At the DFT (r2SCAN) level, rhombohedral GaCdAsS in R3m shows a conduction-band effective mass of 0.07 mₑ. According to rMS-RPBEl, orthorhombic Nb2TaCN2 in Amm2 has a density of states within about 0.2 eV of the Fermi energy of 0.447 states/eV per atom. According to DFT (LDA), triclinic BiIrSr2O6 in P-1 (remark: not the ground state) has a magnetic moment per atom of 0.08 Bohr magnetons per atom. At the hybrid DFT (HSE06) level, CaIn4Sb2 in R-3m shows a computed energy band gap of 0.00 eV.